First-principles data

Crystal; Symmetry; Theory; Remark; Result
Ti; Fmmm; r2SCAN meta-GGA; -; "elastic constant (C44) 7.1 GPa; elastic constant (C55) 56.2 GPa; elastic constant (C66) 51.6 GPa"
Mn3Al2Ge; Cmmm; r2SCAN meta-GGA; -; "elastic constant (C44) 96.1 GPa; elastic constant (C55) 98.1 GPa; elastic constant (C66) 77.8 GPa"
Sc2Rh3Ir3; Pmmm; r2SCAN meta-GGA; -; "elastic constant (C11) 322 GPa; elastic constant (C12) 197 GPa; elastic constant (C13) 184 GPa; elastic constant (C22) 313 GPa; elastic constant (C23) 190 GPa; elastic constant (C33) 327 GPa"
LaTi11O20; P-1; r2SCAN+U; -; "elastic constant (C11) 199 GPa; elastic constant (C12) 98.3 GPa; elastic constant (C13) 127 GPa; elastic constant (C22) 284 GPa; elastic constant (C23) 107 GPa; elastic constant (C33) 249 GPa"
Fe2CoPt5; Pbam; r2SCAN meta-GGA; -; "elastic constant (C44) 126 GPa; elastic constant (C55) 133 GPa; elastic constant (C66) 69.2 GPa"
Nb6FeAs2; P-62m; r2SCAN meta-GGA; -; "elastic constant (C11) 315 GPa; elastic constant (C12) 150 GPa; elastic constant (C13) 126 GPa; elastic constant (C33) 276 GPa; elastic constant (C44) 85.1 GPa"
Zr4Pd3Au; Pm; r2SCAN meta-GGA; -; elastic constant (C46) 1.9 GPa
HfSn; P213; r2SCAN meta-GGA; elastically unstable; "elastic constant (C11) 189 GPa; elastic constant (C12) 67.4 GPa; elastic constant (C44) -5.1 GPa"
LaRhSi2; Cmcm; r2SCAN meta-GGA; -; "elastic constant (C11) 178 GPa; elastic constant (C12) 83.6 GPa; elastic constant (C13) 76.9 GPa; elastic constant (C22) 215 GPa; elastic constant (C23) 97.1 GPa; elastic constant (C33) 183 GPa"
Mg5InSn2; Immm; r2SCAN meta-GGA; elastically unstable; "elastic constant (C44) 18.7 GPa; elastic constant (C55) -8.0 GPa; elastic constant (C66) 17.0 GPa"
SrAgGa3; I-4m2; r2SCAN meta-GGA; -; "elastic constant (C11) 110 GPa; elastic constant (C12) 22.6 GPa; elastic constant (C13) 43.8 GPa; elastic constant (C33) 113 GPa; elastic constant (C44) 35.3 GPa; elastic constant (C66) 27.6 GPa"
Sr2CaYTe4; P2/m; r2SCAN+rVV10; -; elastic constant (C46) 15.1 GPa
Sr5Se7; P-1; r2SCAN+rVV10; -; "elastic constant (C11) 62.8 GPa; elastic constant (C12) 30.7 GPa; elastic constant (C13) 23.2 GPa; elastic constant (C22) 71.5 GPa; elastic constant (C23) 28.2 GPa; elastic constant (C33) 55.3 GPa"
CsAuBr6; P-1; r2SCAN+rVV10; -; "elastic constant (C45) 4.1 GPa; elastic constant (C46) -0.8 GPa; elastic constant (C56) 2.4 GPa"
Ca2TiTaO6; P21/m; r2SCAN+U; -; "elastic constant (C11) 263 GPa; elastic constant (C12) 93.2 GPa; elastic constant (C13) 129 GPa; elastic constant (C22) 349 GPa; elastic constant (C23) 98.6 GPa; elastic constant (C33) 277 GPa"
SrHgAs2O7; P-1; r2SCAN meta-GGA; -; "elastic constant (C44) 27.3 GPa; elastic constant (C55) 17.9 GPa; elastic constant (C66) 20.6 GPa; elastic constant (C14) -1.9 GPa; elastic constant (C15) -5.6 GPa; elastic constant (C16) -0.6 GPa"
Zr3Ru2Pd; P4/mmm; r2SCAN meta-GGA; -; "elastic constant (C11) 288 GPa; elastic constant (C12) 98.6 GPa; elastic constant (C13) 143 GPa; elastic constant (C33) 216 GPa; elastic constant (C44) 56.8 GPa; elastic constant (C66) 45.0 GPa"
TiWAs2; Imm2; r2SCAN meta-GGA; -; "elastic constant (C11) 297 GPa; elastic constant (C12) 148 GPa; elastic constant (C13) 114 GPa; elastic constant (C22) 282 GPa; elastic constant (C23) 107 GPa; elastic constant (C33) 237 GPa"
C6H26As2Mn3N8S6; P-1; r2SCAN+rVV10; -; "elastic constant (C24) 4.3 GPa; elastic constant (C25) -0.7 GPa; elastic constant (C26) 3.1 GPa; elastic constant (C34) 3.0 GPa; elastic constant (C35) -5.6 GPa; elastic constant (C36) -0.2 GPa"
Y7Zn3; Amm2; r2SCAN meta-GGA; -; "elastic constant (C55) 13.7 GPa; elastic constant (C66) 31.5 GPa"
ZnSiO3; Ibam; r2SCAN meta-GGA; elastically unstable; "elastic constant (C11) 113 GPa; elastic constant (C12) 26.6 GPa; elastic constant (C13) 25.9 GPa; elastic constant (C22) 31.5 GPa; elastic constant (C23) 28.2 GPa; elastic constant (C33) 240 GPa"
Rb5GeP3; Pnma; r2SCAN+rVV10; -; "elastic constant (C11) 37.7 GPa; elastic constant (C12) 14.0 GPa; elastic constant (C13) 10.3 GPa; elastic constant (C22) 36.1 GPa; elastic constant (C23) 16.7 GPa; elastic constant (C33) 30.0 GPa"
C26H24Cd2N6O14; P-1; r2SCAN+rVV10; -; "elastic constant (C44) 7.3 GPa; elastic constant (C55) 6.0 GPa; elastic constant (C66) 11.1 GPa; elastic constant (C14) 2.7 GPa; elastic constant (C15) 5.9 GPa; elastic constant (C16) 5.6 GPa"
LaNi2Al3; Cmcm; r2SCAN meta-GGA; -; "elastic constant (C44) 68.8 GPa; elastic constant (C55) 67.7 GPa; elastic constant (C66) 51.9 GPa"